- Mg14AlSn [P-6m2, no. 187]: r2SCAN bulk modulus 43 GPa
- Er2Cr2C3 [C2/m, no. 12]: r2SCAN (remark: 4f moments left out) largest atomic moment 0.75 μB, magnetisation 0.00 T, size of the spin polarisation at Fermi level 0.00 %, lead of parallel spins over the best other order -7 meV per magnetic atom
- Cu2InAlSe4 [I-4], (101) surface: HSE06, as a correction to r2SCAN+rVV10 ionisation energy by HSE06 5.79 eV, electron affinity by HSE06 at the most stable face 4.13 eV
- Sc4N2S3 [C2/m, no. 12], neutral vacancy on the N sublattice, N-rich: r2SCAN formation energy 3.62 eV
- HfAu4 [Pnma]: r2SCAN density 17.99 g/cm³, energy above competing phases -29 meV/atom, cohesive energy 4.44 eV/atom, states at Fermi level 0.31 per eV per atom
- LiDyPd6O8 [Pm-3, no. 200]: r2SCAN (remark: 4f moments left out) magnetic moment 0.00 μB/atom
- Hf5Ge3(11-22) slab [P63/mcm, no. 193]: r2SCAN surface energy 1.89 J/m2
- Y2Mo3Ge4 [Pnma, no. 62]: r2SCAN density 7.87 g/cm³, energy above competing phases -41 meV/atom, cohesive energy 5.09 eV/atom, states at Fermi level 0.30 per eV per atom
- Y3ZnC3 [Pmma, no. 51]: r2SCAN+rVV10 magnetic moment 0.00 μB/atom
- Cu3Mo2O10 [P21/c, no. 14]: r2SCAN bulk modulus 36 GPa
- 1T-HfTe2 [P-3m1, no. 164]: r2SCAN+D4 calculated band gap 0.00 eV
- ordered Mg0.75Cd0.25 [Pm-3m, no. 221]: r2SCAN+rVV10 elongation of the equilibrium shape 1, flatness of the equilibrium shape 1, mean surface energy of the equilibrium shape 0.705 J/m², formation energy of a 5 nm particle 0.078 eV per atom, sphericity of the equilibrium shape 0.89
- Sc3Sb2Se [P-3m1, no. 164]: r2SCAN+rVV10 calculated band gap 0.00 eV
- BaCa7F16 [Fm-3m]: Slack's formula on r2SCAN's elastic constants lattice thermal conductivity at 300 K by Slack's formula 2.6 W/(m K)
- Zr8O2N3(221) slab [C2/m, no. 12]: r2SCAN work function 3.63 eV
- HoMn6Ge6(10-10) slab [P6/mmm, no. 191], slab: large: learned potential, on a structure that it relaxed and DFT didn't adsorption energy of N by a learned potential, on a structure that it relaxed and DFT didn't -1.29 eV, adsorption energy of O by a learned potential, on a structure that it relaxed and DFT didn't -1.34 eV, adsorption energy of N less that of O by a learned potential, on a structure that it relaxed and DFT didn't 0.049 eV